Calculated properties

r2SCAN predicts that 9R-barium ruthenate (+1.5% uniaxial strain parallel to [1-100]) has a D(E) averaged from about 0.4 eV below to about 0.4 eV above EF of 0.594 states/eV per atom, a ΔE vs. the undeformed cell of 1.256 meV atom⁻¹ and an axial stress under uniaxial loading (tensile positive) of 2.117 GPa.
rev-vdW-DF2 predicts that CP2OSe2 [P212121] has a median energy of optical excitations of 2.615 eV, an isotropic shear modulus μ (Hill approximation) of 5.03 GPa, a polycrystalline Young's modulus (Hill) of 12.64 GPa and a Poisson's ratio νH in the Hill approximation of 0.256.